Simulation summary

LAK + Landauer transport gives the Rh-Rh contact between fcc (111) faces with interfacial N at 3.6 at/nm² (layers listed bottom to top, parallel close-packed rows, the two electrodes aligned) (remark: the same calculation in r2SCAN missed its lab check on sharp joins of pure metals; an idealized interface) an area-normalized resistance of 0.195 fΩ m², an average reflection probability R of 30.2 % and an area-normalised Landauer conductance, G/A of 1.547 ×10¹⁵ S/m².
PBEsol + Landauer transport predicts that the bcc W(110)/S/bcc W(110) junction with 7 S atoms per nm² (stack order bottom → top, close-packed rows ∥) (remark: the same calculation in r2SCAN missed its lab check on sharp joins of pure metals; an idealized interface) has an area-normalized resistance of 1.48 fΩ m², an average reflection probability R of 56.8 % and an area-normalised Landauer conductance, G/A of 0.3845 ×10¹⁵ S/m².
r2SCAN + Landauer transport predicts that the bcc Mo(110) / 21.4 O atoms per nm² / bcc Mo(110) junction (listed from the bottom up, close-packed rows parallel) (remark: this method missed its lab check on sharp joins of pure metals; an idealized interface; a lower structure may exist) has an area-normalized resistance of 3.35 fΩ m², an average reflection probability R of 79.5 % and an area-normalised Landauer conductance, G/A of 0.2373 ×10¹⁵ S/m².
PBEsol + Landauer transport predicts that the (212) boundary between twin-related grains of MnP-type NiSi (remark: the same calculation in r2SCAN missed its lab check on pure metals' clean boundaries) has an area-normalized resistance of 1.60 fΩ m², an average reflection probability R of 50.2 % and an area-normalised Landauer conductance, G/A of 0.3138 ×10¹⁵ S/m².
LAK + Landauer transport gives the Σ49 (9-14)[11-2] symmetric tilt grain boundary in bcc Ta (remark: the same calculation in r2SCAN missed its lab check; may include another fault beside the boundary; may depend on the cell's size) an area-normalized resistance of 1.77 fΩ m², an average reflection probability R of 74.7 % and an area-normalised Landauer conductance, G/A of 0.4217 ×10¹⁵ S/m².
r2SCAN + Landauer transport predicts that the C11b MoSi2(110) homojunction with an interfacial oxygen coverage of 2.8 atoms/nm² (stack order bottom → top, close-packed rows ∥) (remark: this method missed its lab check on sharp joins of pure metals; an idealized interface; sensitive to the cell, as the crystal has few channels) has an area-normalized resistance of 2.56 fΩ m², an average reflection probability R of 22.4 % and an area-normalised Landauer conductance, G/A of 0.08716 ×10¹⁵ S/m².
PBEsol + Landauer transport gives the Σ5 (310)[001] symmetric tilt grain boundary in rock-salt TaC (remark: the same calculation in r2SCAN missed its lab check on pure metals' clean boundaries) an area-normalized resistance of 3.41 fΩ m², an average reflection probability R of 77.5 % and an area-normalised Landauer conductance, G/A of 0.2272 ×10¹⁵ S/m².
r2SCAN + Landauer transport gives the [1-10] asymmetric tilt boundary Σ9(771)/(-5-57) of fcc Cu (remark: this method missed its lab check; a lower structure may exist; may depend on the cell's size) an area-normalized resistance of 0.210 fΩ m², an average reflection probability R for electrons incident from the (771) grain of 21.2 %, an average reflection probability R for electrons incident from the (-5-57) grain of 17.4 % and an area-normalised Landauer conductance, G/A of 0.9215 ×10¹⁵ S/m².